[PBEsol on HSE06 geometries] monoclinic hafnium dioxide (P2₁/c, #14), Lu incorporated on the Hf sublattice paired with a Cu interstitial defect, charge -1, spin 1/2, about C1 symmetry, nucleus: Hf with 7 O at 2.07 to 2.28 Å and 1 Cu at 2.69 Å, 2.69 Å from the atom with the most spin (remark: this charge is never the stable one): atomic spin population (Voronoi partitioning) = 0.086 electrons
[r²SCAN on HSE06 geometries] elemental silicon, substitutional Te atom paired with a F interstitial defect, charge 0, spin 1/2, about C3v symmetry, nucleus: Si with 4 Si at 2.35 to 2.36 Å, 5.79 Å from the atom with the most spin, mean of 6 alike (remark: the cell is far too small for this state; sensitive to the k-mesh): atomic spin population (Voronoi partitioning) = 0.007 electrons
[HSE] ordered Hf₀.₅Zr₀.₅O₂ (Pc, #7), Mg incorporated on the Hf sublattice paired with Ta incorporated on the Hf sublattice, polar orthorhombic phase, Hf and Zr in alternate (001) planes, charge 0, spin 1/2, about C1 symmetry, nucleus: Ta with 7 O at 1.87 to 2.26 Å, part of the defect, 3.76 Å from the atom with the most spin: atomic spin population (Voronoi partitioning) = 0.000 electrons, site-projected net spin of s character (PAW sphere) = -0.001 electrons
[r²SCAN on HSE06 geometries] 4H-carborundum (P6₃mc, #186), Cl incorporated on the C sublattice paired with antisite Si on the C sublattice, 4H polytype, charge +2, spin 1/2, on the hexagonal site of C and the quasi-cubic site of C, about Cs symmetry, nucleus: C with 4 Si at 1.87 to 1.90 Å, 4.37 Å from the atom with the most spin, mean of 2 alike: atomic spin population (Voronoi partitioning) = 0.013 electrons